DFT results

ScRhPdSn (F-43m), 119Sn Mössbauer spectrum | r2SCAN meta-GGA | Sn Mössbauer shift δ (w.r.t. CaSnO$_3$ or SnO$_2$): 1.36 mm/s | Sn quadrupole splitting: 0.00 mm/s
orthorhombic Mn$_2$SnS$_4$ (Cmmm, no. 65), Mössbauer signal from 119Sn nuclei | r2SCAN meta-GGA | Sn Mössbauer shift δ (w.r.t. CaSnO$_3$ or SnO$_2$): 1.11 mm/s | Sn quadrupole splitting: -0.09 mm/s | principal component of the electric field gradient at the tin site: 1.03 ×10²¹ V/m² | η of the EFG at Sn: 0.50
monoclinic KTiSn$_2$Cl$_8$ (P2/m, no. 10), Mössbauer signal from 119Sn nuclei | r²SCAN+rVV10 | Sn Mössbauer shift δ (w.r.t. CaSnO$_3$ or SnO$_2$): 4.22 mm/s | Sn quadrupole splitting: -0.43 mm/s | principal component of the electric field gradient at the tin site: 4.81 ×10²¹ V/m² | η of the EFG at Sn: 0.71
La5InSn3 (P63/mcm), 119Sn Mössbauer spectrum | r2SCAN meta-GGA | Sn Mössbauer shift δ (w.r.t. CaSnO$_3$ or SnO$_2$): 1.93 mm/s | Sn quadrupole splitting: 0.61 mm/s | principal component of the electric field gradient at the tin site: -7.38 ×10²¹ V/m² | η of the EFG at Sn: 0.00
orthorhombic Cu$_2$SnSe$_2$S (Cmc2$_1$, no. 36), Mössbauer signal from 119Sn nuclei | r2SCAN meta-GGA | Sn Mössbauer shift δ (w.r.t. CaSnO$_3$ or SnO$_2$): 1.96 mm/s | Sn quadrupole splitting: 1.06 mm/s | principal component of the electric field gradient at the tin site: -11.9 ×10²¹ V/m² | η of the EFG at Sn: 0.68
Cs3Sn2Br7 (I4/mmm), 119Sn Mössbauer spectrum | r²SCAN+rVV10 | Sn Mössbauer shift δ (w.r.t. CaSnO$_3$ or SnO$_2$): 4.05 mm/s | Sn quadrupole splitting: 0.03 mm/s | principal component of the electric field gradient at the tin site: -0.40 ×10²¹ V/m² | η of the EFG at Sn: 0.00
rhombohedral BaNiSn$_2$ (R$\bar{3}$m, no. 166), Mössbauer signal from 119Sn nuclei | r2SCAN meta-GGA | Sn Mössbauer shift δ (w.r.t. CaSnO$_3$ or SnO$_2$): 1.97 mm/s | Sn quadrupole splitting: -0.01 mm/s
rhombohedral SrCuAu$_4$Sn$_2$ (R$\bar{3}$m, no. 166), Mössbauer signal from 119Sn nuclei | r2SCAN meta-GGA | Sn Mössbauer shift δ (w.r.t. CaSnO$_3$ or SnO$_2$): 2.03 mm/s | Sn quadrupole splitting: -0.28 mm/s | principal component of the electric field gradient at the tin site: 3.36 ×10²¹ V/m² | η of the EFG at Sn: 0.00
Mg2Ni3Sn3 (P63/mcm), 119Sn Mössbauer spectrum | r2SCAN meta-GGA | Sn Mössbauer shift δ (w.r.t. CaSnO$_3$ or SnO$_2$): 1.96 mm/s | Sn quadrupole splitting: -1.60 mm/s | principal component of the electric field gradient at the tin site: 17.4 ×10²¹ V/m² | η of the EFG at Sn: 0.84
BaSn2F6 (C2/c), 119Sn Mössbauer spectrum | r2SCAN meta-GGA | Sn Mössbauer shift δ (w.r.t. CaSnO$_3$ or SnO$_2$): 3.21 mm/s | Sn quadrupole splitting: 2.22 mm/s | principal component of the electric field gradient at the tin site: -26.8 ×10²¹ V/m² | η of the EFG at Sn: 0.09
TaFe4Sn (F-43m), 119Sn Mössbauer spectrum | r2SCAN meta-GGA | Sn Mössbauer shift δ (w.r.t. CaSnO$_3$ or SnO$_2$): 1.19 mm/s | Sn quadrupole splitting: 0.00 mm/s
cubic Ca$_2$AuSn (Fm$\bar{3}$m, no. 225), Mössbauer signal from 119Sn nuclei | r2SCAN meta-GGA | Sn Mössbauer shift δ (w.r.t. CaSnO$_3$ or SnO$_2$): 2.11 mm/s | Sn quadrupole splitting: 0.00 mm/s
orthorhombic ScSn (Cmcm, no. 63), Mössbauer signal from 119Sn nuclei | r2SCAN meta-GGA | Sn Mössbauer shift δ (w.r.t. CaSnO$_3$ or SnO$_2$): 1.90 mm/s | Sn quadrupole splitting: 1.03 mm/s | principal component of the electric field gradient at the tin site: -11.9 ×10²¹ V/m² | η of the EFG at Sn: 0.57
monoclinic MnSnF$_4$ (C2, no. 5), Mössbauer signal from 119Sn nuclei | r²SCAN+rVV10 | Sn Mössbauer shift δ (w.r.t. CaSnO$_3$ or SnO$_2$): 3.62 mm/s | Sn quadrupole splitting: 1.72 mm/s | principal component of the electric field gradient at the tin site: -20.2 ×10²¹ V/m² | η of the EFG at Sn: 0.43
TaNi6Sn (P4/mmm), 119Sn Mössbauer spectrum | r2SCAN meta-GGA | Sn Mössbauer shift δ (w.r.t. CaSnO$_3$ or SnO$_2$): 1.34 mm/s | Sn quadrupole splitting: -0.14 mm/s | principal component of the electric field gradient at the tin site: 1.64 ×10²¹ V/m² | η of the EFG at Sn: 0.00
monoclinic Tl$_3$USn$_2$Se$_6$ (C2/m, no. 12), Mössbauer signal from 119Sn nuclei | r²SCAN+rVV10 | Sn Mössbauer shift δ (w.r.t. CaSnO$_3$ or SnO$_2$): 3.78 mm/s | Sn quadrupole splitting: -0.07 mm/s | principal component of the electric field gradient at the tin site: 0.79 ×10²¹ V/m² | η of the EFG at Sn: 0.95
tetragonal Sr$_2$Ni$_4$Ga$_3$Sn (P$\bar{4}$m2, no. 115), Mössbauer signal from 119Sn nuclei | r2SCAN meta-GGA | Sn Mössbauer shift δ (w.r.t. CaSnO$_3$ or SnO$_2$): 1.79 mm/s | Sn quadrupole splitting: 0.86 mm/s | principal component of the electric field gradient at the tin site: -10.4 ×10²¹ V/m² | η of the EFG at Sn: 0.00
monoclinic BaAg$_2$Sn$_2$ (C2/m, no. 12), Mössbauer signal from 119Sn nuclei | r2SCAN meta-GGA | Sn Mössbauer shift δ (w.r.t. CaSnO$_3$ or SnO$_2$): 2.01 mm/s | Sn quadrupole splitting: -0.78 mm/s | principal component of the electric field gradient at the tin site: 9.38 ×10²¹ V/m² | η of the EFG at Sn: 0.00
hexagonal Ca$_3$AgAl$_3$Sn$_2$ (P$\bar{6}$2m, no. 189), Mössbauer signal from 119Sn nuclei | r2SCAN meta-GGA | Sn Mössbauer shift δ (w.r.t. CaSnO$_3$ or SnO$_2$): 1.92 mm/s | Sn quadrupole splitting: 1.78 mm/s | principal component of the electric field gradient at the tin site: -21.4 ×10²¹ V/m² | η of the EFG at Sn: 0.00
Y8Sn3Te4Se (R-3m), 119Sn Mössbauer spectrum | r²SCAN+rVV10 | Sn Mössbauer shift δ (w.r.t. CaSnO$_3$ or SnO$_2$): 1.86 mm/s | Sn quadrupole splitting: -0.09 mm/s | principal component of the electric field gradient at the tin site: 0.96 ×10²¹ V/m² | η of the EFG at Sn: 0.69
monoclinic SnSb$_4$Se$_7$ (P2$_1$/m, no. 11), Mössbauer signal from 119Sn nuclei | r²SCAN+rVV10 | Sn Mössbauer shift δ (w.r.t. CaSnO$_3$ or SnO$_2$): 3.50 mm/s | Sn quadrupole splitting: 0.71 mm/s | principal component of the electric field gradient at the tin site: -8.60 ×10²¹ V/m² | η of the EFG at Sn: 0.10
monoclinic Rb$_2$U$_2$SnSe$_6$ (C2/m, no. 12), Mössbauer signal from 119Sn nuclei | r²SCAN+rVV10 | Sn Mössbauer shift δ (w.r.t. CaSnO$_3$ or SnO$_2$): 3.88 mm/s | Sn quadrupole splitting: 0.17 mm/s | principal component of the electric field gradient at the tin site: -2.01 ×10²¹ V/m² | η of the EFG at Sn: 0.34
tetragonal TiPd$_9$Sn$_2$ (P4/mmm, no. 123), Mössbauer signal from 119Sn nuclei | r2SCAN meta-GGA | Sn Mössbauer shift δ (w.r.t. CaSnO$_3$ or SnO$_2$): 1.70 mm/s | Sn quadrupole splitting: -0.05 mm/s | principal component of the electric field gradient at the tin site: 0.64 ×10²¹ V/m² | η of the EFG at Sn: 0.00
Ca8Pd2Sn (C2/m), 119Sn Mössbauer spectrum | r2SCAN meta-GGA | Sn Mössbauer shift δ (w.r.t. CaSnO$_3$ or SnO$_2$): 1.87 mm/s | Sn quadrupole splitting: -0.71 mm/s | principal component of the electric field gradient at the tin site: 8.36 ×10²¹ V/m² | η of the EFG at Sn: 0.43